Computed values

| formula | symmetry | case | theory | remark | binding energy Eb of one inserted Br atom [eV] |
|---|---|---|---|---|---|
| Co6Al19 | No. 12 | interstitial bromine atom | r2SCAN | with one Al atom pushed out of its site, with the framework broken | -1.34 |
| CdZn3Se4 | No. 215 | interstitial bromine atom | r2SCAN | with the framework broken | -2.20 |